DFT results

(111)-oriented TiN with O on every N site of the next growth layer and H attached to one of every three such O atoms, Cl atom (bonded to Ta; one of 4 alike) of intact adsorbed TaCl5, coverage 1.08 per nm² | r2SCAN+rVV10 (remark: an idealized termination; a bond of the surface opens) | bond length Cl-Ta: 2.32 Å | height above the adsorbate-free surface's top heavy atom: 3.2 Å
bare Ge(100), with buckled dimers (p(2×2)), Cl atom (bonded to Ta, and to Ge of the surface) of intact adsorbed TaCl5, coverage 0.78 per nm² | r2SCAN+rVV10 | bond length Cl-Ta: 2.67 Å | bond length Cl-Ge (to the surface): 2.37 Å | height above the adsorbate-free surface's top heavy atom: 1.7 Å